Calculations on a dilute Mn solute in FeCo3 [Fm-3m] with r²SCAN (remark: it replaces Co; with a chemical potential of 0.0 eV for the replaced atom) yield a solution energy E_sol (elemental solute reference) of -0.64 eV.
With r²SCAN, we obtain for a dilute Pd impurity in L12 Al3Sc [#221] (remark: it replaces Al; with a chemical potential of -0.33 eV for the replaced atom) a solution energy E_sol (elemental solute reference) of -1.55 eV.
Calculations on a dilute Si impurity in hcp Hf [#194] with r²SCAN (remark: it replaces Hf) yield a solution energy E_sol (elemental solute reference) of -0.60 eV, a solution enthalpy at the solid solubility limit of 1.77 eV and a solute relaxation volume of -12.0 Å³ per solute atom.
Calculations on a dilute Zr impurity in B2 AlNi [#221] with r²SCAN (remark: it replaces Al; with a chemical potential of -1.14 eV for the replaced atom) yield a solution energy E_sol (elemental solute reference) of -0.03 eV.
Calculations on a dilute Fe solute in Ti6Si2B [P-62m] with r²SCAN (remark: it replaces Ti; with a chemical potential of -0.11 eV for the replaced atom) yield a solution energy E_sol (elemental solute reference) of 0.59 eV.
With r²SCAN, we obtain for a dilute Cu impurity in OSn2Ti6 [#164] (remark: it replaces Sn; with a chemical potential of -1.06 eV for the replaced atom) a solution energy E_sol (elemental solute reference) of 0.45 eV.
Calculations on a dilute V impurity in IrO8Ru3 [#71] with r²SCAN (remark: it replaces Ru; with a chemical potential of -1.38 eV for the replaced atom) yield a solution energy E_sol (elemental solute reference) of -5.41 eV.
Calculations on a dilute Mo impurity in face-centered cubic Ag with r²SCAN (remark: it replaces Ag) yield a solution energy E_sol (elemental solute reference) of 2.50 eV, a solution enthalpy at the solid solubility limit of 2.50 eV, a solute relaxation volume of 1.6 Å³ per solute atom, a μ_solute of 2.7 μB and a maximum binding energy between the solute and a neighbouring vacancy of -0.09 eV.
With r²SCAN, we obtain for a dilute Cu impurity in C14 Laves phase Fe2Ta (remark: it replaces Fe; with a chemical potential of -0.05 eV for the replaced atom) a solution energy E_sol (elemental solute reference) of 0.51 eV.
With r²SCAN, we obtain for a dilute Ru impurity in PtScZn [#63] (remark: it replaces Pt; with a chemical potential of -2.18 eV for the replaced atom) a solution energy E_sol (elemental solute reference) of -0.35 eV.
Calculations on a dilute Cu impurity in NiPV [#62] with r²SCAN (remark: it replaces V; with a chemical potential of -1.41 eV for the replaced atom) yield a solution energy E_sol (elemental solute reference) of 0.26 eV.
With r²SCAN, we obtain for a dilute Ge impurity in η-AuSn4 [#68] (remark: it replaces Sn; with a chemical potential of 0.0 eV for the replaced atom) a solution energy E_sol (elemental solute reference) of 0.41 eV.
With r²SCAN, we obtain for a dilute Hf impurity in Cu2O5Sr2 [#55] (remark: it replaces Sr; with a chemical potential of -5.33 eV for the replaced atom) a solution energy E_sol (elemental solute reference) of -9.97 eV.
With r²SCAN, we obtain for a dilute Ru solute in W2C [Pbcn] (remark: it replaces W; with a chemical potential of 0.0 eV for the replaced atom) a solution energy E_sol (elemental solute reference) of 0.68 eV.
With r²SCAN, we obtain for a dilute B_Si center in NiPd3Si4 [#11] (remark: with a chemical potential of 0.0 eV for the replaced atom) a solution energy E_sol (elemental solute reference) of 1.41 eV.
With r²SCAN, we obtain for a dilute Pt solute in Ti3VN4 [Pm-3m] (remark: it replaces N; with a chemical potential of -2.14 eV for the replaced atom) a solution energy E_sol (elemental solute reference) of 4.62 eV.
Calculations on a dilute Mn solute in CaIr3Si7 [R-3c] with r²SCAN (remark: it replaces Ca; with a chemical potential of -2.0 eV for the replaced atom) yield a solution energy E_sol (elemental solute reference) of 0.09 eV.
With r²SCAN, we obtain for a dilute Sn impurity in beta-MnNi (remark: it replaces Mn; with a chemical potential of -0.47 eV for the replaced atom) a solution energy E_sol (elemental solute reference) of 0.23 eV.
With r²SCAN, we obtain for a dilute Si impurity in permingeatite (Cu3SbSe4) (remark: it replaces Sb; with a chemical potential of -0.5 eV for the replaced atom) a solution energy E_sol (elemental solute reference) of -1.51 eV.
With r²SCAN, we obtain for a dilute Zn impurity in D022 Al3Ti (remark: it replaces Al; with a chemical potential of -0.31 eV for the replaced atom) a solution energy E_sol (elemental solute reference) of 0.22 eV.
Calculations on a dilute Au solute in SrPtIn [Pnma] with r²SCAN (remark: it replaces Pt; with a chemical potential of -1.48 eV for the replaced atom) yield a solution energy E_sol (elemental solute reference) of -1.06 eV.
Calculations on a dilute Pt impurity in O3RuSr [#62] with r²SCAN (remark: it replaces Ru; with a chemical potential of -1.27 eV for the replaced atom) yield a solution energy E_sol (elemental solute reference) of 0.84 eV.
Calculations on a dilute B_N center in beta-NV2 with r²SCAN (remark: with a chemical potential of -3.22 eV for the replaced atom) yield a solution energy E_sol (elemental solute reference) of -0.99 eV.
With r²SCAN, we obtain for a dilute Ga impurity in Si2Y [#191] (remark: it replaces Si; with a chemical potential of 0.0 eV for the replaced atom) a solution energy E_sol (elemental solute reference) of -0.40 eV.
With r²SCAN, we obtain for a dilute Sn impurity in Pd3Te2 [#63] (remark: it replaces Te; with a chemical potential of -0.46 eV for the replaced atom) a solution energy E_sol (elemental solute reference) of -0.90 eV.
Calculations on a dilute Ca impurity in CoMn2Sn [#44] with r²SCAN (remark: it replaces Co; with a chemical potential of -0.48 eV for the replaced atom) yield a solution energy E_sol (elemental solute reference) of 0.76 eV.
With r²SCAN, we obtain for a dilute Ca impurity in MoP [#187] (remark: it replaces Mo; with a chemical potential of -1.16 eV for the replaced atom) a solution energy E_sol (elemental solute reference) of 0.46 eV.
With r²SCAN, we obtain for a dilute Al impurity in CGaV2 MAX phase (remark: it replaces Ga; with a chemical potential of -0.66 eV for the replaced atom) a solution energy E_sol (elemental solute reference) of -0.64 eV.
With r²SCAN, we obtain for a dilute Ir impurity in anti-CdI2-type OTi2 [#164] (remark: it replaces Ti; with a chemical potential of -0.33 eV for the replaced atom) a solution energy E_sol (elemental solute reference) of 0.52 eV.
With r²SCAN, we obtain for a dilute Se solute in rock-salt ZrN [Fm-3m] (remark: it replaces N; with a chemical potential of -3.43 eV for the replaced atom) a solution energy E_sol (elemental solute reference) of 0.99 eV.
With r²SCAN, we obtain for a dilute La_W center in alpha-BW (remark: with a chemical potential of -0.41 eV for the replaced atom) a solution energy E_sol (elemental solute reference) of 4.89 eV.
With r²SCAN, we obtain for a dilute Mn impurity in stannite Cu2HgSe4Sn (remark: it replaces Hg; with a chemical potential of -0.16 eV for the replaced atom) a solution energy E_sol (elemental solute reference) of -1.40 eV.